Computed values

Calculations on the gas–solid reaction 5 Ti[CH₃CH(CH₃)O]4(g) + 9 SiH₂Cl₂(g) ⟶ Ti₅Si₃(s) + 6 SiHCl₃(g) + 20 CH₃C(CH₃)O(g) + 16 H₂(g) with RPBE//rev-vdW-DF2 (remark: this method missed its lab check, putting depositions too far uphill) yield an electronic reaction energy of 23.72 eV, a reaction free energy with each gas at 1 bar (200 °C) of 0.19 eV, a reaction free energy with each gas at 1 bar (300 °C) of -3.93 eV and a reaction free energy with each gas at 1 bar (400 °C) of -8.06 eV. With r²SCAN+rVV10, we obtain for MoS₂, 6 layers, stacked AbA BcB AbA CaC BcB CaC (stacking sequence read from the bottom up, capital letters denote anions) a spacing between the facing atomic planes of layers 1 and 2 (from the bottom) of 3.103 Å, a spacing between the facing atomic planes of layers 2 and 3 (from the bottom) of 3.094 Å, a spacing between the facing atomic planes of layers 3 and 4 (from the bottom) of 3.092 Å, a spacing between the facing atomic planes of layers 4 and 5 (from the bottom) of 3.094 Å and a spacing between the facing atomic planes of layers 5 and 6 (from the bottom) of 3.104 Å. Calculations on [CeF₅(OH)]²⁻(aq) (singlet state, octahedral geometry) with B3LYP-D4/C-PCM with no outer waters yield a O-H bond length of the most positive H of 0.970 Å, a zero-point energy of 44.4 kJ/mol and a coordination number of Ce of 6. With transition-state theory on r²SCAN+rVV10, we obtain for an individual Sn adatom on the TiN(111) slab whose next-layer N sites are saturated with adsorbed NH (remark: this method missed its lab check on barriers; an idealized termination) a rate per path of hopping in the easiest direction (25 °C) of 530 s⁻¹, a rate per path of hopping in the easiest direction (100 °C) of 51000 s⁻¹, a rate per path of hopping in the easiest direction (250 °C) of 9.3e+06 s⁻¹ and a rate per path of hopping in the easiest direction (400 °C) of 1.7e+08 s⁻¹.